Calculated properties

Calculations on CoO6SbZr (space group #102) with r²SCAN+U yield an in-plane (ab) electron effective mass of 18 m_0.